Calculated properties

| formula | symmetry | system | functional | remark | result |
|---|---|---|---|---|---|
| trigonal W2MoSe4S2 | P3m1 | - | HSE06 + SOC | - | intrinsic Seebeck coefficient along the a axis at 600 K -202 μV/K; intrinsic Seebeck coefficient along the a axis at 900 K -165 μV/K |
| tetragonal SrLa2Ta2N6 | I4/mmm | absolute temperature 600 K | r²SCAN | - | lattice thermal conductivity along the a axis within a single 100 nm grain 3.1 W/(m·K); κL ∥ b (within one 100 nm grain) 3.1 W/(m·K); lattice thermal conductivity along the c axis within a single 100 nm grain 1.2 W/(m·K) |
| monoclinic CuGaTeS | Cc | - | r²SCAN | signs depend on the cell's orientation | ionic contribution to the clamped EO tensor element r23 -0.52 pm/V; ionic contribution to the clamped EO tensor element r42 -0.58 pm/V; ionic contribution to the clamped EO tensor element r51 0.62 pm/V; ionic contribution to the clamped EO tensor element r13 0.45 pm/V; ionic contribution to the clamped EO tensor element r53 0.66 pm/V; ionic contribution to the clamped EO tensor element r31 -0.34 pm/V |
| monoclinic Cu2CdGeTe2Se2 | C2 | - | r2SCAN + SOC | The undoped crystal's own electrons and holes change the coefficient by 10 μV/K or more up to 10¹⁸ per cm³ at 300 K, up to 10¹⁹ at 600 K and up to 10²⁰ at 900 K, and the second set's often at heavier doping and lower temperature too. Those values, of which some even have their sign reversed, hang on the gap, and on giving electrons and holes the same relaxation time. r2SCAN usually makes a gap too narrow. HSE06 gives these bands a gap of 0.69 eV | undoped thermopower at 300 K with ∇T along the direction of best electrical conduction -162 μV/K; undoped thermopower at 600 K with ∇T along the direction of best electrical conduction -111 μV/K; undoped thermopower at 900 K with ∇T along the direction of best electrical conduction -138 μV/K; intrinsic S at T = 300 K along the principal axis with the second-largest σ -191 μV/K; intrinsic S at T = 600 K along the principal axis with the second-largest σ -132 μV/K; intrinsic S at T = 900 K along the principal axis with the second-largest σ -97 μV/K |
| SrAuO2 | C2/m | - | r²SCAN | - | Fröhlich polaron constant α of conduction electrons 1.86; conduction-band polaron binding energy 63 meV; conduction-band polaron mass 0.88 m0; mean longitudinal optical phonon energy 33 meV |
| monoclinic In2TeSe2 | C2/m | holes | HSE06 + SOC | - | 600 K Seebeck coefficient when doped to 1e+18 carriers per cubic centimeter 584 μV/K; 600 K Seebeck coefficient when doped to 1e+19 carriers per cubic centimeter 386 μV/K; 600 K Seebeck coefficient when doped to 1e+20 carriers per cubic centimeter 186 μV/K; 600 K Seebeck coefficient when doped to 1e+21 carriers per cubic centimeter 19 μV/K |
| tetragonal Sc2VO4(AsO4) | I-4m2 | - | r²SCAN | signs depend on the cell's orientation | SHG tensor component d31 1.26 pm/V |
| orthorhombic NbNiB | Cmcm | - | r²SCAN | - | dimensionless electron–phonon coupling (EPC) strength λ 0.30; share of the total EPC constant due to the three lowest-frequency phonon branches 45 %; superconducting critical temperature Tc 0.00 K; superconducting critical temperature Tc (anisotropic calculation) 0.00 K; electronic heat capacity coefficient renormalised by electron-phonon coupling 3.7 mJ/(K² mol of formula units); spin-summed density of states at the Fermi energy 0.40 per eV per atom |